Simulation summary

[optB88-vdW on rev-vdW-DF2 geometries] clean (001) surface of monoclinic WO3, ordered monolayer of the thiol C12H23F3S (R-SH → RS* + H*, R = 12,12,12-trifluorododecyl, H* on a surface anion), molecules packed at 3.69 per nm², 2 to a cell (remark: this kind of calculation missed its lab check; such changes were mostly too negative; protons moved, so the layer isn't quite the equation's product): work function shift ΔΦ on coating (vacuum-level step, excluding band bending) = 0.14 eV
[rev-vdW-DF2] pristine anatase TiO2(101), ordered monolayer of the amine C6H7N (R-NH2 → RNH2*, R = phenyl), molecules packed at 5.17 per nm², 2 to a cell (remark: this kind of calculation missed its lab check; such changes were mostly too negative): work function shift ΔΦ on coating (vacuum-level step, excluding band bending) = -2.34 eV
[r2SCAN+rVV10 on rev-vdW-DF2 geometries] clean TiN(100) surface, ordered monolayer of the phosphonic acid C12H27O3P (R-PO(OH)2 → RPO3* + H2, R = dodecyl), molecules packed at 4.48 per nm², 2 to a cell (remark: this kind of calculation missed its lab check; such changes were mostly too negative): change in work function after coating (Δφ) = 2.08 eV
[rev-vdW-DF2] clean (-111) surface of monoclinic ZrO2, ordered monolayer of the phosphonic acid C6H7O3P (R-PO(OH)2 → RPO3H* + H*, R = phenyl, H* on a surface anion), molecules packed at 4.51 per nm², 2 to a cell (remark: this kind of calculation missed its lab check; such changes were mostly too negative): work function shift ΔΦ on coating (vacuum-level step, excluding band bending) = -1.27 eV
[BEEF-vdW on rev-vdW-DF2 geometries] α-cristobalite SiO2(101) slab with a single-silanol surface coverage of 4.9 per nm², ordered monolayer of the silanetriol C2H8O3Si (O-H* + R-Si(OH)3 → O-Si(OH)2R* + H2O, R = ethyl), molecules packed at 2.45 per nm², 1 to a cell (remark: this kind of calculation missed its lab check; such changes were mostly too negative; the silanes aren't cross-linked): work function shift ΔΦ on coating (vacuum-level step, excluding band bending) = -0.01 eV
[r2SCAN+rVV10 on rev-vdW-DF2 geometries] bare Cu(100) surface, ordered monolayer of the thiol C12H26S (R-SH → RS* + ½ H2, R = dodecyl), molecules packed at 4.51 per nm², 2 to a cell (remark: this kind of calculation missed its lab check; without the metal adatoms that real thiolates bind; such changes were mostly too negative): change in work function after coating (Δφ) = -1.96 eV
[optB88-vdW on rev-vdW-DF2 geometries] bare Co(0001) surface, ordered monolayer of the carboxylic acid C3H6O2 (R-COOH → RCOO* + ½ H2, R = ethyl), molecules packed at 4.76 per nm², 1 to a cell (remark: this kind of calculation missed its lab check; such changes were mostly too negative; noisy by about 0.05 eV): change in work function after coating (Δφ) = -1.57 eV
[rev-vdW-DF2] bare (0001)-oriented α-Al2O3 substrate, ordered monolayer of the sulfonic acid C12H26O3S (R-SO3H → RSO3* + H*, R = dodecyl, H* on a surface anion), molecules packed at 5.11 per nm², 1 to a cell (remark: this kind of calculation missed its lab check; such changes were mostly too negative): work function shift ΔΦ on coating (vacuum-level step, excluding band bending) = -2.04 eV
[r2SCAN+rVV10 on rev-vdW-DF2 geometries] bare monoclinic HfO2(-111), ordered monolayer of the thiol C6HF5S (R-SH → RS* + H*, R = pentafluorophenyl, H* on a surface anion), 3.44 molecules per nm², 3 per cell (remark: this kind of calculation missed its lab check; such changes were mostly too negative): work function shift ΔΦ on coating (vacuum-level step, excluding band bending) = 0.89 eV
[optB88-vdW on rev-vdW-DF2 geometries] bare W(110) surface, ordered monolayer of the alcohol C18H38O (R-OH → RO* + ½ H2, R = octadecyl), molecules packed at 4.04 per nm², 2 to a cell (remark: this kind of calculation missed its lab check; such changes were mostly too negative; noisy by about 0.05 eV): change in work function after coating (Δφ) = -2.14 eV
[r2SCAN+rVV10 on rev-vdW-DF2 geometries] 4H-SiC(0001), with one OH on each top Si atom, ordered monolayer of the silanetriol C8H20O3Si (O-H* + R-Si(OH)3 → O-Si(OH)2R* + H2O, R = octyl), molecules packed at 4.07 per nm², 1 to a cell (remark: this kind of calculation missed its lab check; on the hexagonally stacked one of this polytype's two terraces; such changes were mostly too negative; the silanes aren't cross-linked): work function shift ΔΦ on coating (vacuum-level step, excluding band bending) = 0.43 eV
[BEEF-vdW on rev-vdW-DF2 geometries] bare Pt(111) surface, ordered monolayer of the thiol C4H10S (R-SH → RS* + ½ H2, R = butyl), molecules packed at 4.28 per nm², 2 to a cell (remark: this kind of calculation missed its lab check; such changes were mostly too negative): change in work function after coating (Δφ) = -2.07 eV
[rev-vdW-DF2] bare Ta(110) surface, ordered monolayer of the phosphonic acid C12H27O3P (R-PO(OH)2 → RPO3H* + ½ H2, R = dodecyl), molecules packed at 3.72 per nm², 2 to a cell (remark: this kind of calculation missed its lab check; such changes were mostly too negative): change in work function after coating (Δφ) = -2.73 eV
[rev-vdW-DF2] clean Cu2O(111) surface, ordered monolayer of the phosphonic acid C12H24F3O3P (R-PO(OH)2 → RPO3H* + H*, R = 12,12,12-trifluorododecyl, H* on a surface anion), molecules packed at 3.23 per nm², 1 to a cell (remark: this kind of calculation missed its lab check; such changes were mostly too negative; a non-stoichiometric surface may be more stable; includes a rearrangement of the surface): work function shift ΔΦ on coating (vacuum-level step, excluding band bending) = 0.02 eV
[optB88-vdW on rev-vdW-DF2 geometries] bare wurtzite ZnO(10-10), ordered monolayer of the phosphonic acid C8H19O3P (R-PO(OH)2 → RPO3H* + H*, R = octyl, H* on a surface anion), 3.98 molecules per nm², 2 per cell (remark: this kind of calculation missed its lab check; such changes were mostly too negative; a proton has passed between the heads, so the equation gives their average form): work function shift ΔΦ on coating (vacuum-level step, excluding band bending) = -0.28 eV
[rev-vdW-DF2] bare Ru(0001) surface, ordered monolayer of the carboxylic acid C3H6O2 (R-COOH → RCOO* + ½ H2, R = ethyl), molecules packed at 4.54 per nm², 2 to a cell (remark: this kind of calculation missed its lab check; such changes were mostly too negative): change in work function after coating (Δφ) = -1.66 eV
[optB88-vdW on rev-vdW-DF2 geometries] bare Ag(111) surface, ordered monolayer of the thiol C11H24S (R-SH → RS* + ½ H2, R = undecyl), molecules packed at 4.63 per nm², 1 to a cell (remark: this kind of calculation missed its lab check; without the metal adatoms that real thiolates bind; such changes were mostly too negative; noisy by about 0.05 eV): change in work function after coating (Δφ) = -0.62 eV
[rev-vdW-DF2] bare Mo(110) surface, ordered monolayer of the thiol C10H5F17S (R-SH → RS* + ½ H2, R = 1H,1H,2H,2H-perfluorodecyl), molecules packed at 2.38 per nm², 1 to a cell (remark: this kind of calculation missed its lab check; such changes were mostly too negative): change in work function after coating (Δφ) = -0.01 eV